DFT results

Ti$_{5}$Sn$_{3}$ [P6$_{3}$/mcm, #193], iron-on-tin substitution (Fe$_{Sn}$), 1 out of 12 by MACE-MPA-0 (machine-learned potential) -> substitution energy E$_{sub}$ 1.01 eV
KCuBi$_{2}$S$_{4}$ [P2$_{1}$, #4], calcium-on-potassium substitution (Ca$_{K}$), 1 out of 4 by HSE06 hybrid DFT (remark: doubtful) -> substitution energy E$_{sub}$ -0.56 eV
A15 Ta$_{3}$Au, sodium-on-gold substitution (Na$_{Au}$), 1 out of 8 by r2SCAN meta-GGA -> substitution energy E$_{sub}$ 3.93 eV
Sr$_{2}$CrNbO$_{6}$ [C2/m, #12], fluorine-on-oxygen substitution (F$_{O}$) (5-fold site), 1 out of 18 by HSE06 hybrid DFT (remark: not the ground state; doubtful: it includes the strain energy of another functional's geometry) -> substitution energy E$_{sub}$ 0.65 eV
MoCoGa [F$\bar{4}$3m, #216], rhenium-on-molybdenum substitution (Re$_{Mo}$), 1 out of 8 by GGA-PBEsol (remark: doubtful) -> substitution energy E$_{sub}$ 0.82 eV
CaPtAs [Pmc2$_{1}$, #26], barium-on-calcium substitution (Ba$_{Ca}$) (next to 4 As and 6 Pt), 1 out of 8 by r2SCAN meta-GGA -> substitution energy E$_{sub}$ 0.60 eV
LaCuNiGe$_{2}$ [Cmme, #67], silicon-on-germanium substitution (Si$_{Ge}$) (5-fold site), 1 out of 12 by GGA-PBEsol -> substitution energy E$_{sub}$ -0.07 eV
TiNb2Cu [P4mm], Mo substituting for Ti, 1 in 8 by HSE06 hybrid DFT -> substitution energy E$_{sub}$ 0.31 eV
B20 NiSi [P2$_{1}$3, #198], palladium-on-silicon substitution (Pd$_{Si}$), 1 out of 16 by PET-OMAD-S (machine-learned potential) -> substitution energy E$_{sub}$ -1.58 eV
Sr$_{4}$Fe$_{4}$O$_{11}$ [Cmmm, #65], nitrogen-on-oxygen substitution (N$_{O}$) (site 1 of 3), 1 out of 22 by GGA-PBEsol (remark: not the ground state; doubtful: the cell isn't fully relaxed) -> substitution energy E$_{sub}$ 2.90 eV
LaPdCd [P31m], Li substituting for Pd (next to 3 Cd and 6 La), 1 in 9 by HSE06 hybrid DFT (remark: doubtful: it includes the strain energy of another functional's geometry) -> substitution energy E$_{sub}$ 2.06 eV
C49 TiSi$_{2}$ [Cmcm, #63], silver-on-silicon substitution (Ag$_{Si}$) (12-fold site), 1 out of 20 by SevenNet-l3i5 (machine-learned potential) -> substitution energy E$_{sub}$ 1.89 eV
YIrSi$_{3}$ [I4mm, #107], germanium-on-silicon substitution (Ge$_{Si}$) (5-fold site), 1 out of 15 by r2SCAN+D3(BJ)+SOC (remark: doubtful: it includes the strain energy of another functional's geometry) -> substitution energy E$_{sub}$ 0.33 eV
pyrite-type PdSe$_{2}$, lutetium-on-palladium substitution (Lu$_{Pd}$), 1 out of 8 by PET-OMat-S (machine-learned potential) -> substitution energy E$_{sub}$ -2.32 eV
LaRhSn [P31m, #157], gallium-on-tin substitution (Ga$_{Sn}$), 1 out of 9 by SevenNet-l3i5 (machine-learned potential) -> substitution energy E$_{sub}$ 0.25 eV
InGa$_{3}$Se$_{3}$S [R3m, #160], aluminum-on-gallium substitution (Al$_{Ga}$) (next to 1 Ga and 3 S), 1 out of 12 by r2SCAN+D3(BJ) -> substitution energy E$_{sub}$ -0.53 eV